Calculated properties

NaSrBi (F-43m) was studied in MS2, where its volume equals 38.7 Å³/atom.

Within HSE12s, HfTiPd$_2$W$_2$ (Imm2) is found to have a calculated band-gap energy of 0.00 eV.

Within PBEsol+DMFT, LiNb3O8 (C2/c) is found to have a long-time d-shell moment in the paramagnet (maximum over sites) of 0.000 Bohr magnetons and a maximum equal-time d-shell moment of 1.360 Bohr magnetons.

Within DFT (PBEsol), BeZnSe$_2$ (R3m) (+1% uniaxial deformation along [0001]) is found to have a calculated band-gap energy of 2.15 eV.

RbLiHgTe$_2$ (I$\bar{4}$m2) was studied in DFT (PBEsol), where its formation energy per atom equals -0.75 eV atom⁻¹.

Within DFT (PBEsol), InAl$_3$P$_2$As$_2$ (Amm2) (+2.4% uniaxial deformation along [100]) is found to have an E$_{strained}$ − E$_{unstrained}$ of 4.057 meV/atom and a tension-positive uniaxial stress of 2.369 GPa.

CuSeO3 (P-1) (at 4 GPa) was studied in evGW0@r²SCAN (remark: not the ground state), where its calculated band-gap energy equals 3.70 eV. As measured, CuSeO3 (phase not stated) at ambient pressure has a band gap of 3.9 eV.

Within r2SCAN meta-GGA, Cs2ThI6 (P-3m1, #164) is found to have an average electronic part of the relative permittivity of 3.462, an isotropically averaged refractive index n(λ → ∞) of 1.861 and a signed birefringence (n$_ε$ − n$_ω$) of -0.032.